{"compound": "triclinic ordered VI0.5Cl2.5", "space_group": "P1, no. 1", "method": "r²SCAN+U+rVV10 shifted to the HSE06 gap", "refractive index at 589 nm for light polarized at 28° to b": 2.01, "refractive index at 589 nm at 50° to the c axis": 2.13, "refractive index n at 42° from [100] (λ = 589 nm)": 2.36}